We ran SCAN on rhombohedral Cu-In-Bi compound CuIn$_{2}$Bi in R3m, rhombohedral and found that its near-Fermi-level density of states (DOS, window half-width ≈ 0.2 eV) is 0.423 states/eV per atom and its average electron speed at the Fermi level is 9.276 10⁵ m/s. When cubic sodium actinium ruthenium selenide NaAc$_{2}$RuSe$_{6}$ in Fm$\bar{3}$m, cubic is calculated with GGA-PBEsol (remark: not the ground state; doubtful), the near-Fermi-level density of states (DOS, window half-width ≈ 0.2 eV) is 1.034 states/eV per atom and the spin polarisation near the Fermi level is 13.11 %.